First-principles data

interface-adjacent In vacancy in the Al2O3/In0.5Ga0.5As(001) heterostructure with a cation-terminated In0.5Ga0.5As surface, 9.3 Å into the In0.5Ga0.5As from interface 2, the lower cation-terminated (001) face of In0.5Ga0.5As against Al2O3, at a site bonded to 4 As by r²SCAN (remark: one site in one model; one charge is only metastable; the same calculation in HSE06 missed its lab check) -> ε(-2/-3) − E_VBM, In0.5Ga0.5As 0.46 eV